Calculated properties

Q: What does PBEsol on HSE06 geometries give for an O vacancy (charge -2; 5.9 Å into the monoclinic HfO2 from the interface; nearest its centre are Hf at 1.8 Å, Hf at 1.9 Å and Hf at 2.0 Å) in a stack of m-phase HfO2(001) on an amorphous SiO2 layer (remark: atoms' shifts narrowly missed their lab check; one small model of the interface)?
A: The initial-state ΔBE(O 1s) due to the defect (single atom, 3rd highest ΔBE of 3 site types 2.9 Å from defect center) is -0.47 eV, the initial-state O 1s core-level shift (CLS) in binding energy due to the defect for a single atom at 2.9 Å from its centre (2nd highest in value of 3 inequivalent sites there) is -0.39 eV, the initial-state O 1s binding-energy shift caused by the defect (mean over 2 atoms 2.9 Å from the defect's centre, the highest in value of 3 sorts there) is -0.29 eV, the defect-induced O 1s core-level binding-energy shift without final-state effects, for an individual atom 3.1 Å from the defect centre is -0.39 eV, the defect-induced O 1s core-level binding-energy shift without final-state effects, for an individual atom 3.4 Å from the defect centre is -0.42 eV and the defect-induced Hf 4f core-level binding-energy shift without final-state effects, for an individual atom 3.5 Å from the defect centre is -0.38 eV.

Task: estimate the HSE06 result for O on N's site in Si2N2O (Cmc21) (net spin 0 μB at charge -1 and 1 μB at charge -2, in a metastable form at charge -2) (remark: one charge is never the lowest (negative U); one charge would lose its carrier to a band; such barriers missed their lab check, and real ones can be far lower).
Answer: electron capture barrier E_b (classical, CCD, initial charge state q = -1) 0.46 eV

Q: What does r2SCAN give for an O atom (bonded to 1 Ga and 3 Zn; 2.99 Å from the defect) at an O vacancy (charge 0; the missing O was bonded to 1 Ga and 2 Zn; nearest metals Ga at 1.5 Å, Zn at 1.5 Å, Zn at 1.8 Å, Ga at 3.1 Å and Zn at 3.2 Å) in amorphous Ga-Zn oxide (Ga:Zn = 1:5) (remark: such values missed their lab check; a learned potential made the glass)?
A: The ¹⁷O quadrupole coupling C_Q (eQV_zz/h) is -1.49 MHz and the electric-field-gradient (EFG) asymmetry η is 0.49.

Task: estimate the BEEF-vdW on rescaled rev-vdW-DF2 geometries result for outward C diffusion at the Al-terminated (110) facet of γ-TiAl (indices of the four-atom cell, 1.5 C atoms/nm², from its most stable site 2.15 to 5 Å deep to that up to 2.15 Å deep) (remark: not checked against measurements; a whole plane shifted sideways, so it may depend on the slab's size).
Answer: energy barrier for the entire pathway, neglecting zero-point vibrational energy 2.29 eV

Q: What does RPBE//rev-vdW-DF2 give for CH2 adsorbed on Si-terminated tetragonal WSi2(112) precovered with 4.8 CH3 per nm² (1.24 nm² cell) (remark: the same calculation in rev-vdW-DF2 missed its lab check on clean surfaces)?
A: The formation energy referenced to gas-phase CH4 and H2 is 1.55 eV.

Q: What does r2SCAN ΔSCF on HSE06 geometries give for an O atom (bonded to 2 Ga at 1.84 to 1.93 Å and 1 Hf at 2.14 Å; 3.2 Å from the defect's centre; 0.6 Å into the amorphous InGa3Zn2O8 from the interface) at a Ga vacancy with added H (charge -2; 3.0 Å into the amorphous InGa3Zn2O8 from the interface) in a stack of a-HfO2 on a-InGa3Zn2O8 (remark: atoms' shifts narrowly missed their lab check; one small model of the interface; includes a wider rearrangement of the stack; an unsure alignment)?
A: The O 1s core-level shift with respect to the mean binding energy in the interior of a-InGa3Zn2O8 without the defect is -0.38 eV.

Q: What does r2SCAN ΔSCF give for an O atom (of a hydroxyl; neighbours Zn at 2.02 Å (which has 4 O), In at 2.19 Å (6 O), In at 2.35 Å (6 O); H at 0.990 Å; 0.99 Å from the defect) at interstitial H (charge +1; as a hydroxyl; nearest metals Zn at 2.3 Å, In at 2.6 Å, In at 2.6 Å, In at 2.6 Å and In at 3.0 Å) in amorphous In-Ga-Zn oxide (In:Ga:Zn = 3:1:1) (remark: a learned potential made the glass; the structure isn't a minimum in HSE06; includes a lasting rearrangement of the glass; without the cell's charged background, about 0.2 eV higher per unit of positive charge)?
A: The O 1s binding energy relative to the average for oxygen in the defect-free film is 1.86 eV.

Q: What does LAK ΔSCF on r2SCAN geometries give for an O atom (neighbours Ga at 1.87 Å (which has 4 O), Ga at 1.90 Å (5 O), Ga at 2.15 Å (3 O); 3.08 Å from the defect) at an O vacancy holding one H (charge -1; as H on metal; the missing O was bonded to 3 Ga; nearest metals Ga at 1.8 Å, Ga at 1.8 Å, Ga at 2.0 Å, Ga at 3.3 Å and Ga at 3.6 Å) in a-In-Ga-O (cation ratio In:Ga = 1:5) (remark: not checked against measurements; a learned potential made the glass; metals trap two of the electrons, and in HSE06 such forms are almost never as stable as charge +1; without the cell's charged background, about 0.2 eV higher per unit of positive charge)?
A: The O 1s binding energy relative to the average for oxygen in the defect-free film is -0.12 eV.

Task: estimate the r2SCAN molecular dynamics result for the recoil ejection of Br from the surface of initially clean Ge(100)-p(2×2) (asymmetric dimers) with 4.7 HBr/nm² added (kick along the outward normal to the Br atom, which has 1 Br-Ge bond to the surface and is outermost, 1.28 nm² cell at 0 K) (remark: this method missed its lab check on differences between elements' cohesive energies; from the kinematics of one elastic head-on hit from behind, so not a sputtering threshold).
Answer: E_min for He ions to deliver the threshold recoil 21.5 eV, E_min for Ne ions to deliver the threshold recoil 6.06 eV, E_min for Ar ions to deliver the threshold recoil 4.39 eV, E_min for Kr ions to deliver the threshold recoil 3.90 eV, E_min for Xe ions to deliver the threshold recoil 4.15 eV and lowest primary electron energy able to impart the threshold recoil 126 keV

Task: estimate the rev-vdW-DF2 result for the surface reaction MoO2Br2_ad → MoO2Br_ad + Br_ad on Si-terminated Mo3Si(110) in the presence of 14.8 coadsorbed H per nm² (1.35 nm² cell) (remark: this method missed its lab check on clean surfaces' barriers; the barrier may be too high, as the path starts above the reactants' lowest state; the layer rearranges into a higher form than its reference, and a lower one may exist).
Answer: transition-state energy relative to the gas-phase reactant -1.61 eV and transition-state energy relative to that on the clean surface, both referenced to the gas phase 1.27 eV

Task: estimate the PBEsol ΔSCF on r2SCAN+rVV10 geometries result for an O atom (in a molecule with no bond to the surface; bonded to H and C; accepting an H bond from N, donating an H bond to N) of intact adsorbed MeOH on a-Si3N4 with 4.3 NH2 sites and 4.3 NH sites per nm² of surface (coverage 0.86 per nm²) (remark: not checked against measurements; one small patch, and a learned potential made the glass; the surface is metastable, as it has a lower form).
Answer: chemical shift ΔE_b of the O 1s binding energy relative to O bound to H and C in gaseous methyl alcohol -2.69 eV

Q: What does LDA give for rock-salt SrO with 1 Mg for Sr in 16 formula units (stress-free) (remark: not checked against measurements)?
A: The energy referenced to 0.937 SrO and 0.063 MgO in the rock-salt structure is 92.6 meV per formula unit.

Task: estimate the ωB97M-V//ωB97X-D3(BJ) result for the gas-phase protolysis RhCl3F3 + HCl → RhCl4F2 + HF (remark: this method missed its lab check on transition metals' reaction enthalpies; a ground state's spin is unsure; a species has a lower, rearranged form).
Answer: reaction enthalpy ΔH_r (298 K) -78.9 kJ/mol, reaction free energy ΔG at 100 °C and 1 bar -73.8 kJ/mol, reaction free energy ΔG at 200 °C and 1 bar -72.4 kJ/mol, reaction free energy ΔG at 300 °C and 1 bar -70.9 kJ/mol and reaction free energy ΔG at 400 °C and 1 bar -69.5 kJ/mol

Q: What does binary-encounter-Bethe (BEB) theory on G0W0 levels//ωB97X-D3(BJ) give for gaseous Mo(NH2)3 (name: triamidomolybdenum) (remark: not checked against measurements)?
A: The total electron-impact ionization cross section Q_ion(10 eV) is 0.741 Å², the total electron-impact ionization cross section Q_ion(12 eV) is 2.04 Å², the total electron-impact ionization cross section Q_ion(15 eV) is 4.06 Å², the total electron-impact ionization cross section Q_ion(20 eV) is 7.40 Å², the total electron-impact ionization cross section Q_ion(30 eV) is 11.6 Å² and the total electron-impact ionization cross section Q_ion(50 eV) is 14.9 Å².

Task: estimate the rev-vdW-DF2 result for the band of the O-H stretch of weakly hydrogen-bonded OH bonded to Si (the lower in wavenumber of 2 such; one mode per cell) at the reacting site before the step O-SiMe3* + ZrCl4 → O-ZrCl3* + SiMe3Cl (earlier: SiMe3(NMe2) binds at O-H and loses NMe2 as HNMe2) on α-cristobalite SiO2(101) with 4.9 single silanols per nm² (1.6 nm² cell) (remark: not checked against measurements).
Answer: infrared intensity I_⊥ (per cell, field perpendicular to the surface plane) 13 km/mol

Q: What does LC-ωPBE-D3(BJ)/SMD//B3LYP-D4 give for the aqueous cleavage of the Si-O bond of Si(OH)F2-OH by HF (3 further explicit waters, etchant at 1 mol/L, associative path) (remark: this method missed its lab check)?
A: The Gibbs free energy of the first intermediate (adduct) relative to the separated reactants at 25 °C is 14.6 kJ/mol, the ΔG(IM2) relative to isolated reactants (adduct, T = 25 °C) is 12.2 kJ/mol and the relative Gibbs energy of the post-reaction complex (25 °C, separated reactants as zero) is 17.9 kJ/mol.

Q: What does PBEsol on r2SCAN+rVV10 geometries give for a short-circuited capacitor of tetragonal P4mm PbTiO3(001) with Co-terminated CoAl(001) electrodes (16 cation planes thick, ending in TiO2 below and PbO above, CsCl-type CoAl strained to fit the film, abrupt single-domain model, at the bottom electrode) (remark: the same calculation in r2SCAN+rVV10 missed its lab check; carriers spilled into the film in r2SCAN+rVV10, so barriers and fields reflect a pinned band edge, not the interface; sensitive to spin; includes any change in the interface's bonding)?
A: The change in electron Schottky barrier height on polarization reversal (P away from minus toward the electrode) is 1.03 eV.

Q: What does r2SCAN+rVV10 give for the band of the wag of CH2 bonded to C and Ir (one mode per cell) at the reacting site after the step Pt(MeCp)Me3 → C9H15Pt* + H* (Pt(MeCp)Me3 dissociates at a C-H bond of the ring's methyl) on pristine Ir(111) slab (1.0 nm² cell) (remark: not checked against measurements; the product may have lower forms)?
A: The infrared intensity I_⊥ (per cell, field perpendicular to the surface plane) is 1.5 km/mol.

Q: What does rev-vdW-DF2 give for atomic N on MeCp/Ru(0001) (1.9 MeCp per nm²) (1.59 nm² cell)?
A: The smallest bond length between N of the adsorbate and Ru of the surface is 1.91 Å.

Task: estimate the RPBE on rescaled r2SCAN geometries result for one Cl atom captured by the Si monovacancy in Pd2Si (palladium silicide) (#189) (the lowest of the inequivalent Si sites, Cl next to 9 Pd, including the vacancy's formation, Cl taken from Cl2 gas, removed Si referred to the pure element) (remark: not checked against measurements).
Answer: solution energy without ZPE correction 2.47 eV and solution energy including r2SCAN zero-point energy 2.49 eV

Task: estimate the RPBE on r2SCAN geometries result for Y diffusing by the vacancy mechanism in ZrN (zirconium nitride) (#225) (on Zr's site, paired with a vacancy of Zr) (remark: the same calculation in r2SCAN missed its lab check).
Answer: Q at fixed vacancy concentration 4.06 eV

Task: estimate the optB86b-vdW on r2SCAN geometries result for Sc migration by the vacancy mechanism in NbN (P-6m2) (on Nb's site, paired with a vacancy of Nb, rich limits set by the pure elements or spontaneous vacancies, ignoring other compounds) (remark: the same calculation in r2SCAN missed its lab check; diffusion in real samples may be far faster).
Answer: Q with thermal equilibrium vacancies (Nb-rich limit) 6.32 eV and Q with thermal equilibrium vacancies (N-rich limit) 3.65 eV

Task: estimate the r2SCAN result for an O atom (bonded to 2 In and 2 Ga; 3.88 Å from the defect) at an O vacancy with one H 2.5 Å away (charge -1; as H on metal; the missing O was bonded to 2 In, 1 Ga and 1 Zn; the metals nearest to the vacant site are In at 1.8 Å, In at 1.9 Å, Ga at 2.3 Å, Zn at 2.5 Å and Zn at 3.7 Å) in a-In–Ga–Zn–O with cation ratio In:Ga:Zn = 1:3:2 (remark: such values missed their lab check; a learned potential made the glass; metals trap two of the electrons, and in HSE06 such forms are almost never as stable as charge +1; the sign means little, as η is near 1).
Answer: ¹⁷O quadrupole coupling C_Q (eQV_zz/h) -1.97 MHz and electric-field-gradient (EFG) asymmetry η 0.96

Task: estimate the PBEsol with a finer k-mesh on r2SCAN+rVV10 geometries result for a shorted FeCAP made of (001)-oriented Pca21 Hf0.5Zr0.5O2 and Au(110) electrodes (8 cation planes thick, ordered alloy, fcc Au strained to fit the film, abrupt single-domain model, polarization counted from cubic fluorite) (remark: the same calculation in r2SCAN+rVV10 missed its lab check; the electrode is strained by up to 6.0%; an electrode reconstructed; includes any change in the interface's bonding).
Answer: change in electron Schottky barrier height on polarization reversal (P away from minus toward the electrode) -0.09 eV

Task: estimate the ωB97M-V/C-PCM//B3LYP-D4 result for Ge-Ge bond oxidation by HO2⁻ in water (Ge cluster model GeH2(GeH3)-GeH3) (6 further explicit waters, etchant at 1 mol/L, one-step oxidation) (remark: this method missed its lab check; probably too high, as this functional overestimates saddles with a long O-O bond; ωB97M-V's barriers for Ge and SiGe are far above those from measured etch rates).
Answer: Δ‡G at 25 °C (greatest increase from the reactants or any preceding local minimum) 122.0 kJ/mol and log10 k (Eyring, per bond, k in s⁻¹, 25 °C, 1 M etchant) -8.6

Q: What does r2SCAN+rVV10//rev-vdW-DF2 give for Ti(CH3)Cl3* + Al* → Ti(CH3)Cl2* + AlCl* at the Al-terminated (110) facet of Al3Ti with 17.1 Al per nm² already preadsorbed (1.4 nm² cell) (remark: the same calculation in rev-vdW-DF2 missed its lab check on clean surfaces' barriers; the surface itself rearranges; the layer rearranges into a higher form than its reference, and a lower one may exist; the program warned about an electronic state; the barrier may be too low, as DFT didn't follow the whole path; DFT didn't follow the whole path; the top lies below the separated reactants or products)?
A: The ΔE‡ from the separately adsorbed reactants is -0.07 eV.

Task: estimate the r2SCAN+rVV10 result for the reaction Te-O + H2O → Te-OH + H-O of one molecule with one Te-O bond in TeO2 (amorphous) (at one 2.02 Å bond picked as typical, with the attacked Te bonded to 4 O, and the leaving O to 2 Te at an angle of 119° to the bond, with the molecule beside it, before it reacts) (remark: a learned potential made the glass).
Answer: net atomic charge on the attacked Te (Bader) 2.39 e, Bader effective charge of the departing O atom -1.23 e, net Bader charge on the reacting molecule's O -1.30 e and Bader charge of the transferred hydrogen 0.63 e

Task: estimate the PBEsol on r2SCAN+rVV10 geometries result for (V, Li) co-doped rutile TiO2 with 3 V and 1 Li on Ti sites in 16 formula units (lowest arrangement found, stress-free, space group P1, the ideal rutile cell's axes a ≤ b) (remark: this method missed its lab check).
Answer: ε_∞,aa 7.14, bb component of the electronic dielectric tensor 7.14 and optical permittivity ε_∞ along c 8.24

Q: What does harmonic transition-state theory on RPBE//rev-vdW-DF2 give for the reaction Al(Me-amd)I2* → Al(Me-amd)I* + I* on Al/Cu-terminated η2-CuAl(001) (axes b < c < a) (Me-amd: N,N'-dimethylacetamidinate)?
A: The log10 k_f(200 °C) in s⁻¹ is 11.5, the log10 k_f(300 °C) in s⁻¹ is 11.6, the log10 k_f(400 °C) in s⁻¹ is 11.7, the common logarithm of the rate constant of the back reaction in s⁻¹ per site, at 300 °C and unit coverages is 7.6 and the log10 of the reaction probability per gas-surface collision at 300 °C is -4.6.

Task: estimate the HSE06 ΔSCF on r2SCAN+rVV10 geometries result for a surface O atom (bonded to H and Si, and to Si of the adsorbate; donating an H bond to O; 0.1 Å below the adsorbate-free surface's top heavy atom) beside intact adsorbed SiH2 on Si(100)-(2×1) slab with one OH at the same end of every dimer in a row and one H at the opposite end (coverage 0.85 per nm²) (remark: its lab check passed, but had no case like this; the surface is metastable, as it has a lower form; at best metastable, as a reacted form is lower).
Answer: E_B(O 1s) (adsorbate-free surface E_vac = 0, calibrated to one experimental line) 537.78 eV

Task: estimate the r2SCAN+rVV10 result for HfCp(NMe2)3 adsorbed on fluorinated rutile SnO2(110), with 4.7 terminal F and 4.7 bridging F per nm² (coverage 0.78 per nm², intact) (remark: not checked against measurements; the gap nearly closes, so it's sensitive to the cell and method; depends on the slab's thickness; at best metastable, as a reacted form is lower in r2SCAN+rVV10).
Answer: E_slab+ads − E_slab − E_ads,free -1.90 eV

Q: What does HSE06-D3(BJ)//r2SCAN+rVV10 give for the reaction Ni* + 2 F* + 2 SiH4(g) → Ni vacancy + NiH2(g) + 2 SiH3F(g) at a top Ni atom (originally bonded to 5 F) on NiF2(110) (1.20 nm² cell) (remark: r2SCAN+rVV10 missed its lab check on which materials etch; another spin state is close in energy)?
A: The overall reaction energy, normalized per atom removed is 4.82 eV.